DFT results

interstitial H in a Ti3AlC(001)/m-HfO2(001)/Ti3AlC(001) stack, in the electrode, 4.1 Å from interface 1, 7.5×10¹³ cm⁻² by r²SCAN (remark: one site in one model) -> length of the H atom's shortest bond, to Ti 2.03 Å, Bader charge of the H atom -0.93 e